First-principles data

* Ba3NbTi2O9 in P-3m1, trigonal: LDA electronic density of states near the Fermi level (within about 0.4 eV) 0.199 states/eV per atom
* RuSn2 in I4/mcm, tetragonal: PBEsol electronic density of states near the Fermi level (within about 0.4 eV) 0.667 states/eV per atom
* TiRu6Al5 in I4/mmm, tetragonal, V_Al× (site 1 of 3), 24-atom supercell: r2SCAN electronic density of states near the Fermi level (within about 0.4 eV) 0.817 states/eV per atom
* LaYOs4 in F-43m, cubic, Zr_Y, on 1 of 4 sublattice sites: BLYP electronic density of states near the Fermi level (within about 0.4 eV) 1.083 states/eV per atom
* TiNb4TaC6 in P1, triclinic, V_C× (next to 4 Nb and 2 Ti), 36-atom supercell: HSE06 electronic density of states near the Fermi level (within about 0.4 eV) 0.269 states/eV per atom
* Nb5VMoMn in Amm2: PBEsol electronic density of states near the Fermi level (within about 0.4 eV) 0.974 states/eV per atom, mixing enthalpy with respect to Cmmm Nb6MoMn and Cmmm V6MoMn 20.70 meV per atom
* In5AlN3As3 in Cm, monoclinic: r²SCAN+D4 electronic density of states near the Fermi level (within about 0.4 eV) 0.047 states/eV per atom
* Ta2VFe in Pm-3m, cubic: PBEsol electronic density of states near the Fermi level (within about 0.4 eV) 0.803 states/eV per atom